optB88-vdW run on rhombohedral WS2 finished: calculated lowest direct bandgap = 1.846 eV [measured: smallest direct gap = 2.06 eV (3R, 77 K, A exciton transition energy, exciton binding not added)]
HSE06 run on MoIrSi in Imma, #74, cell parameters taken from MoIrAl finished: calculated bandgap energy = 0.00 eV
AM05 run on Rb2SrOsO6 in Fm-3m, #225 finished: calculated lowest direct bandgap = 1.085 eV
r²SCAN run on Sc4Se5S in Pm, #6 finished: mean Se–neighbor distance (3 nearest neighbors) = 2.681 Å, mean S–neighbor distance (3 nearest neighbors) = 2.560 Å